Relaxed structures from a DFT study of these cases:
- the etch step (*Si)2SiCl2 + F(g) → (*Si)SiCl2F + *Si• (F• breaking the Si-Si back bond; once the site has reacted with 1 Cl2) on Si(100)-(2×1), with one Cl on each dimer atom
- the etch step F(g) → F (on the site's own Si), with the surface's Si-Si (the named bond) parted (the first reaction of F• near the Si-Si back bond of (*Si)2SiCl2; once the site has reacted with 1 Cl2) on Si(100)-(2×1), with one Cl on each dimer atom

They can include metastable forms and reference structures, such as a clean host or a free molecule. Learned potentials proposed many of the starting structures, and made any amorphous part.

A slab (Cl10FH16Si56), relaxed in r2SCAN+rVV10 with the first 32 atoms held:
83
Lattice="10.8715 0 0 0 10.8715 0 0 0 27.5" pbc="T T F"
H 0.805 0.805 6.004
H 6.24 0.804 6
H 1.913 1.913 6.004
H 7.35 1.914 6
H 3.523 3.523 6.004
H 8.958 3.522 6
H 4.63 4.63 6.004
H 10.068 4.632 6
H 0.804 6.24 6
H 6.241 6.241 6.004
H 1.914 7.35 6
H 7.348 7.348 6.004
H 3.522 8.958 6
H 8.959 8.959 6.004
H 4.632 10.068 6
H 10.066 10.066 6.004
Si 0 0 6.927
Si 5.436 0 6.927
Si 2.718 2.718 6.927
Si 8.154 2.718 6.927
Si 0 5.436 6.927
Si 5.436 5.436 6.927
Si 2.718 8.154 6.927
Si 8.154 8.154 6.927
Si 4.077 1.359 8.286
Si 9.513 1.359 8.286
Si 1.359 4.077 8.286
Si 6.795 4.077 8.286
Si 4.077 6.795 8.286
Si 9.513 6.795 8.286
Si 1.359 9.513 8.286
Si 6.795 9.513 8.286
Si 8.14 0.011 9.642
Si 5.455 2.695 9.644
Si 8.185 5.405 9.643
Si 2.679 5.459 9.642
Si 0.02 8.121 9.65
Si 5.429 8.158 9.622
Si 2.719 0.018 9.654
Si 10.858 2.746 9.65
Si 4.072 4.092 10.91
Si 6.818 6.798 10.917
Si 9.518 9.505 10.933
Si 1.374 1.432 10.992
Si 4.074 9.495 10.999
Si 6.811 1.36 11.064
Si 9.515 4.065 11.087
Si 1.325 6.757 11.095
Si 10.849 0.038 12.242
Si 5.411 5.457 12.217
Si 8.175 8.125 12.276
Si 2.778 2.798 12.355
Si 2.718 8.156 12.395
Si 5.455 10.808 12.38
Si 8.157 2.716 12.491
Si 10.841 5.389 12.544
Si 4.056 1.312 13.644
Si 4.143 6.777 13.628
Si 1.287 9.563 13.629
Si 6.701 4.179 13.675
Si 6.848 9.431 13.7
Si 9.536 1.255 13.782
Si 9.415 6.825 13.822
Si 1.396 3.983 13.893
Si 2.281 0.397 14.879
Si 5.376 2.723 14.935
F 1.568 6.95 14.887
Si 5.86 7.674 14.91
Si 10.398 8.681 14.909
Si 0.527 2.037 14.996
Si 7.522 5.956 14.975
Si 8.649 10.279 14.973
Si 1.661 5.548 15.663
Cl 6.784 1.798 16.092
Cl 4.082 3.442 16.351
Cl 10.673 5.264 16.476
Cl 5.403 8.272 16.821
Cl 2.915 10.766 16.769
Cl 0.128 8.53 16.879
Cl 0.115 2.103 17.016
Cl 7.591 5.412 16.968
Cl 8.325 10.317 17.014
Cl 2.811 6.024 17.265

A slab (Cl10FH16Si56, net moment 1 μB), relaxed in r2SCAN+rVV10 with the first 32 atoms held:
83
Lattice="10.8715 0 0 0 10.8715 0 0 0 27.5" pbc="T T F"
H 0.805 0.805 6.004
H 6.24 0.804 6
H 1.913 1.913 6.004
H 7.35 1.914 6
H 3.523 3.523 6.004
H 8.958 3.522 6
H 4.63 4.63 6.004
H 10.068 4.632 6
H 0.804 6.24 6
H 6.241 6.241 6.004
H 1.914 7.35 6
H 7.348 7.348 6.004
H 3.522 8.958 6
H 8.959 8.959 6.004
H 4.632 10.068 6
H 10.066 10.066 6.004
Si 0 0 6.927
Si 5.436 0 6.927
Si 2.718 2.718 6.927
Si 8.154 2.718 6.927
Si 0 5.436 6.927
Si 5.436 5.436 6.927
Si 2.718 8.154 6.927
Si 8.154 8.154 6.927
Si 4.077 1.359 8.286
Si 9.513 1.359 8.286
Si 1.359 4.077 8.286
Si 6.795 4.077 8.286
Si 4.077 6.795 8.286
Si 9.513 6.795 8.286
Si 1.359 9.513 8.286
Si 6.795 9.513 8.286
Si 8.142 0.01 9.642
Si 5.454 2.69 9.641
Si 10.869 2.74 9.647
Si 8.188 5.406 9.641
Si 2.676 5.46 9.64
Si 0.014 8.122 9.649
Si 5.425 8.163 9.625
Si 2.718 0.023 9.657
Si 4.058 4.075 10.902
Si 6.816 6.798 10.913
Si 9.516 9.505 10.939
Si 1.371 1.426 11.008
Si 4.071 9.507 11.007
Si 6.81 1.356 11.062
Si 9.537 4.067 11.071
Si 1.314 6.754 11.094
Si 5.426 5.421 12.183
Si 10.86 0.014 12.261
Si 8.161 8.134 12.278
Si 2.756 2.816 12.372
Si 2.699 8.161 12.377
Si 5.447 10.828 12.398
Si 8.199 2.7 12.454
Si 10.833 5.395 12.557
Si 4.158 6.784 13.547
Si 6.768 4.165 13.618
Si 4.044 1.345 13.66
Si 6.834 9.437 13.716
Si 1.304 9.549 13.668
Si 9.534 1.235 13.785
Si 9.401 6.834 13.825
Si 1.358 3.981 13.931
Si 2.279 0.418 14.901
Si 5.421 2.767 14.881
Si 5.819 7.675 14.882
Si 10.404 8.669 14.926
Si 0.502 2.036 14.994
Si 7.487 5.968 14.953
Si 8.641 10.267 14.974
F 1.816 6.877 15.175
Si 1.537 5.434 15.813
Cl 6.669 1.761 16.144
Cl 4.265 3.875 16.154
Cl 10.435 5.283 16.328
Cl 5.205 8.158 16.782
Cl 2.91 10.86 16.809
Cl 0.114 8.505 16.902
Cl 0.094 2.148 17.015
Cl 7.479 5.433 16.951
Cl 8.288 10.29 17.012
Cl 2.387 5.568 17.659

A slab (Cl10FH16Si56, net moment 1 μB), relaxed in r2SCAN+rVV10 with the first 32 atoms held:
83
Lattice="10.8715 0 0 0 10.8715 0 0 0 27.5" pbc="T T F"
H 0.805 0.805 6.004
H 6.24 0.804 6
H 1.913 1.913 6.004
H 7.35 1.914 6
H 3.523 3.523 6.004
H 8.958 3.522 6
H 4.63 4.63 6.004
H 10.068 4.632 6
H 0.804 6.24 6
H 6.241 6.241 6.004
H 1.914 7.35 6
H 7.348 7.348 6.004
H 3.522 8.958 6
H 8.959 8.959 6.004
H 4.632 10.068 6
H 10.066 10.066 6.004
Si 0 0 6.927
Si 5.436 0 6.927
Si 2.718 2.718 6.927
Si 8.154 2.718 6.927
Si 0 5.436 6.927
Si 5.436 5.436 6.927
Si 2.718 8.154 6.927
Si 8.154 8.154 6.927
Si 4.077 1.359 8.286
Si 9.513 1.359 8.286
Si 1.359 4.077 8.286
Si 6.795 4.077 8.286
Si 4.077 6.795 8.286
Si 9.513 6.795 8.286
Si 1.359 9.513 8.286
Si 6.795 9.513 8.286
Si 8.139 0.017 9.638
Si 5.464 2.702 9.648
Si 10.848 2.748 9.639
Si 2.69 5.457 9.636
Si 0.024 8.128 9.644
Si 5.435 8.148 9.627
Si 2.731 10.866 9.637
Si 8.153 5.42 9.673
Si 1.36 1.389 10.93
Si 4.08 4.095 10.919
Si 9.51 9.504 10.922
Si 6.755 6.783 10.996
Si 4.099 9.5 10.999
Si 6.82 1.367 11.071
Si 9.519 4.076 11.084
Si 1.349 6.771 11.076
Si 10.841 0.044 12.222
Si 2.759 2.732 12.254
Si 5.309 5.466 12.347
Si 8.185 8.127 12.269
Si 2.73 8.183 12.386
Si 5.489 10.795 12.391
Si 8.158 2.733 12.498
Si 0.025 5.392 12.508
Si 4.048 1.307 13.592
Si 1.297 9.579 13.599
Si 6.696 4.178 13.725
Si 6.896 9.433 13.726
Si 9.573 1.287 13.778
Si 1.484 3.955 13.795
Si 3.996 6.828 13.834
Si 9.475 6.833 13.775
Si 2.255 0.433 14.851
Si 5.353 2.681 14.935
Si 10.448 8.682 14.888
Si 0.545 2.141 14.983
Si 7.612 5.959 14.969
Si 5.916 7.699 14.969
Si 8.715 10.305 14.969
Si 2.447 5.589 15.246
Cl 0.45 5.714 15.95
Cl 6.678 1.651 16.092
Cl 4.015 3.329 16.368
Cl 3.063 10.784 16.692
Cl 0.322 8.667 16.805
Cl 8.015 5.423 16.916
Cl 5.688 8.37 16.898
Cl 0.115 2.482 16.954
Cl 8.529 10.432 17.02
Cl 3.248 6.161 17.07
F 1.729 0.014 18.452

A slab (Cl10FH16Si56, net moment 1 μB), relaxed in r2SCAN+rVV10 with the first 32 atoms held:
83
Lattice="10.8715 0 0 0 10.8715 0 0 0 27.5" pbc="T T F"
H 0.805 0.805 6.004
H 6.24 0.804 6
H 1.913 1.913 6.004
H 7.35 1.914 6
H 3.523 3.523 6.004
H 8.958 3.522 6
H 4.63 4.63 6.004
H 10.068 4.632 6
H 0.804 6.24 6
H 6.241 6.241 6.004
H 1.914 7.35 6
H 7.348 7.348 6.004
H 3.522 8.958 6
H 8.959 8.959 6.004
H 4.632 10.068 6
H 10.066 10.066 6.004
Si 0 0 6.927
Si 5.436 0 6.927
Si 2.718 2.718 6.927
Si 8.154 2.718 6.927
Si 0 5.436 6.927
Si 5.436 5.436 6.927
Si 2.718 8.154 6.927
Si 8.154 8.154 6.927
Si 4.077 1.359 8.286
Si 9.513 1.359 8.286
Si 1.359 4.077 8.286
Si 6.795 4.077 8.286
Si 4.077 6.795 8.286
Si 9.513 6.795 8.286
Si 1.359 9.513 8.286
Si 6.795 9.513 8.286
Si 8.141 0.02 9.64
Si 5.46 2.711 9.642
Si 10.85 2.739 9.64
Si 2.696 5.465 9.646
Si 0.04 8.128 9.638
Si 5.422 8.151 9.643
Si 2.741 10.842 9.633
Si 8.134 5.431 9.658
Si 1.365 1.35 10.911
Si 4.079 4.094 10.931
Si 9.536 9.509 10.908
Si 9.497 4.09 11.044
Si 6.743 6.783 11.009
Si 4.078 9.481 11.042
Si 6.805 1.374 11.059
Si 1.378 6.808 11.092
Si 0.01 0.002 12.247
Si 2.741 2.709 12.216
Si 8.194 8.152 12.239
Si 5.346 5.42 12.385
Si 10.856 5.436 12.43
Si 5.46 10.829 12.39
Si 8.16 2.739 12.463
Si 2.738 8.176 12.509
Si 4.016 1.326 13.617
Si 1.372 3.966 13.595
Si 9.6 1.326 13.709
Si 9.476 6.856 13.735
Si 6.951 9.521 13.671
Si 1.302 9.594 13.748
Si 6.748 4.153 13.76
Si 4.148 6.833 13.896
Si 2.228 0.532 14.934
Si 0.527 2.235 14.903
Si 5.273 2.757 14.937
Si 6.067 7.787 14.919
Si 10.37 8.673 14.943
Si 8.73 10.407 14.938
Si 7.67 5.97 14.965
Cl 3.783 3.706 16.008
Cl 1.169 5.69 16.014
Si 2.977 6.662 15.962
F 2.638 8.221 16.01
Cl 6.318 1.75 16.359
Cl 0.001 2.694 16.842
Cl 5.831 8.594 16.804
Cl 2.764 0.222 16.894
Cl 8.123 5.465 16.91
Cl 10.668 8.362 16.958
Cl 8.578 10.761 16.962
Cl 3.798 6.288 17.785
